| compound | system | theory | remark | result |
|---|---|---|---|---|
| pristine copper (111) substrate | Br atom (in BrGa; bonded to Ga) of reacted GaBr3 (split into BrGa (on Cu) and 2 × Br (on Cu)), surface coverage 1.14 nm⁻² | RPBE ΔSCF on r²SCAN+rVV10 geometries | its lab check passed, but had no case like this; other products may be lower; a charge-transfer final state, so the main line may lie higher | binding energy of the Br 3d5/2 photoemission line (zero at the Fermi level, calibrated using one measured line) 68.98 eV |
| bare, unpassivated (-111) surface of the monoclinic polymorph of HfO2 | Br atom (in Br3Si; bonded to Si, and to Hf of the surface; one of 2 alike) of reacted SiBr4 (split into Br3Si (on Hf and O) and Br (on Hf)), surface coverage 0.76 nm⁻² | PBEsol ΔSCF on r²SCAN+rVV10 geometries | its lab check passed, but had no case like this; other products may be lower | binding energy E_b of the bromine 3d5/2 level with respect to the vacuum level of the surface without adsorbates (calibrated to one measured line) 75.84 eV |
| bare TiN(100) | Br atom (in Br3Si; bonded to Si) of reacted SiBr4 (split into Br3Si (on Ti) and Br (on Ti)), coverage 0.86 per nm² | r²SCAN ΔSCF on r²SCAN+rVV10 geometries | its lab check passed, but had no case like this; other products may be lower; a charge-transfer final state, so the main line may lie higher | binding energy of the Br 3d5/2 photoemission line (zero at the Fermi level, calibrated using one measured line) 69.83 eV |